DFT results

Calculations on BaHfP$_2$ in #12 with HISS yield a N(E) within ~0.4 eV of E$_F$ of 0.069 states/eV per atom. Calculations on Sc on a lattice site (Sc$_{Co}$) in Co in #225 (on 1 of 27 sublattice sites) with PBEsol yield a substitution energy of 0.00 eV. With PBEsol, we obtain for neutral interstitial Ti (Ti$_{i}$) in C$_2$Nb$_2$TiW in #6 (vs. pure elements, 24 atoms/cell) an E$_f$ of 4.82 eV. Calculations on Zn replacing Bi (Zn$_{Bi}$) in Bi$_2$O$_2$Se in #139 (on 1 of 10 sublattice sites) with HSE06 (remark: doubtful: a hybrid seldom loses a moment, so this one has probably kept a false state from its start) yield a computed width of the largest electronic gap close to E$_F$ of 1.371 eV, a computed highest occupied to lowest unoccupied eigenvalue gap of 0.000 eV, a M$_{tot}$ per cell of 0.000 μB and a largest atomic spin magnetic moment of 0.000 μB.